Calculated properties

Q: What does r2SCAN give for Sc substituting for Zr (13-fold site) in Zr6CoIn2 (P-62m) (1 in 18)?
A: The lattice constant a is 8.102 Å, the unit-cell parameter c is 3.410 Å, the ⟨d⟩ from the doped site to its 13 NNs is 3.235 Å and the relative change in volume per atom is 0.174 %.

Task: estimate the r2SCAN result for Cd replacing Ag (CdAg) in AgCuIn<sub>2</sub>Te<sub>4</sub> (I-42m, #121) (1 in every 4 substituted).
Answer: lattice constant a 6.430 Å, unit-cell parameter c 12.62 Å, ⟨d⟩ from the doped site to its 4 NNs 2.853 Å and relative change in volume per atom 1.549 %

Q: What does r2SCAN give for BaSr3Sb2O (I4mm)?
A: The lattice constant a is 5.021 Å and the unit-cell parameter c is 17.83 Å.

Q: What does r2SCAN give for Au replacing Ag (AuAg) in orthorhombic AgCNS (1 in every 8 substituted)?
A: The lattice constant a is 7.097 Å, the average nearest-neighbor distance at the doped site is 1.989 Å and the relative change in volume per atom is -0.702 %.

Q: What does r2SCAN give for KAgSiF6 (P312)?
A: The lattice constant a is 5.735 Å and the unit-cell parameter c is 5.007 Å.

Task: estimate the r2SCAN+D3(BJ) result for O replacing S (OS) (site 2 of 5) in Hf<sub>4</sub>S<sub>5</sub>Se<sub>2</sub>Te (Cm, #8) (1 in every 20 substituted).
Answer: lattice constant a 25.24 Å, unit-cell parameter b 3.679 Å, unit-cell parameter c 6.378 Å, ⟨d⟩ from the doped site to its 3 NNs 2.110 Å and relative change in volume per atom -0.818 %

Task: estimate the r2SCAN result for Cd substituting for Al in Ba3AlO5 (I4/mcm) (1 in 8).
Answer: lattice constant a 7.224 Å, unit-cell parameter c 11.79 Å, ⟨d⟩ from the doped site to its 4 NNs 2.054 Å and relative change in volume per atom 1.023 %

Q: What does r2SCAN give for Y3Cu7Zn2 (C2/m)?
A: The lattice constant a is 8.966 Å, the unit-cell parameter b is 5.176 Å and the unit-cell parameter c is 8.782 Å.

Task: estimate the r2SCAN result for Ge replacing As (GeAs) (site 2 of 2) in In<sub>7</sub>P<sub>2</sub>As<sub>2</sub>Sb<sub>3</sub> (Cm, #8) (1 in every 6 substituted).
Answer: lattice constant a 7.618 Å, unit-cell parameter b 4.395 Å, unit-cell parameter c 25.60 Å, ⟨d⟩ from the doped site to its 4 NNs 2.622 Å and relative change in volume per atom -0.163 %

Task: estimate the r2SCAN result for CaFeGaO4 (Cmcm).
Answer: lattice constant a 6.095 Å, unit-cell parameter b 9.262 Å and unit-cell parameter c 6.406 Å

Q: What does r2SCAN give for P substituting for Si in stishovite (SiO2) (P42/mnm) (1 in 8)?
A: The lattice constant a is 4.213 Å, the unit-cell parameter c is 2.693 Å, the ⟨d⟩ from the doped site to its 6 NNs is 1.848 Å and the relative change in volume per atom is 2.271 %.

Task: estimate the r2SCAN result for Ca replacing Sr (Ca<sub>Sr</sub>) (6-fold site) in palmierite-type Sr<sub>3</sub>V<sub>2</sub>O<sub>8</sub> (1 in every 12 substituted).
Answer: lattice constant a 5.608 Å, unit-cell parameter c 20.01 Å, ⟨d⟩ from the doped site to its 6 NNs 2.484 Å and relative change in volume per atom -0.578 %